DFT results

## amorphous InGaZnO4 of low density (5.53 g/cm³), O atom (bonded to 1 In and 2 Ga; 3.88 Å from the defect) at an O vacancy (charge 0; the missing O was bonded to 3 In and 1 Zn; nearest metals In at 1.7 Å, Zn at 2.0 Å, In at 2.5 Å, In at 2.9 Å and In at 2.9 Å)
DFT-r2SCAN results
remark: not checked against measurements; a learned potential made the glass; with the core hole its sign may differ
initial-state O 1s core-level binding energy shift relative to the O average in the defect-free film: 0.66 eV
initial-state O 1s core-level binding energy shift relative to the same atom in the defect-free structure: -0.09 eV